First-principles data

According to r2SCAN+rVV10, Fr2HF (I41/amd) has an electron density-of-states effective mass of 1.6 m_0, a CB effective density of states at 300 K of 5.2e+19 cm⁻³, a CB1–CB2 separation of 0.00 eV, an effective mass (holes) of 0.84 m_0, a valence-band density-of-states effective mass of 3.0 m_0 and a VB effective density of states at 300 K of 1.3e+20 cm⁻³.